Calculated properties

Calculations on a single Mo adatom on Ru(0001) with Mg in a quarter of its top layer with DFT-PBEsol (remark: the same calculation in r2SCAN+rVV10 missed its lab check on metal adatoms; the added element's arrangement is assumed) yield an adsorption energy from the free atom (negative if bound) of -6.509 eV.
With DFT-PBEsol, we obtain for Co_1 on Cu(100) (remark: the same calculation in r2SCAN+rVV10 missed its lab check on metal adatoms) an adsorption energy from the free atom (negative if bound) of -3.704 eV.
With DFT-PBEsol, we obtain for a single adsorbed molybdenum atom on (110)-oriented tungsten strained 1.5% in biaxial tension (remark: the same calculation in r2SCAN+rVV10 missed its lab check on metal adatoms) an adsorption energy from the free atom (negative if bound) of -6.393 eV.